1. Na5VO4F2 (Amm2): HSE calculated minimum vertical gap between the valence and conduction bands 5.61 eV, calculated band gap in the presence of spin-orbit coupling 5.61 eV
2. BaGd2Si3O10 (P21/m, monoclinic): r²SCAN bulk modulus K 92 GPa